First-principles data

GaAl3P4 in P-43m, Ag on Al's site, an ordered alloy
functional: DFT-r2SCAN
remark: this charge state isn't settled
shortest Ag–P separation, defect charge 0: 2.44 angstrom
distance of the Ag atom from the lattice site, charge 0: 0.06 angstrom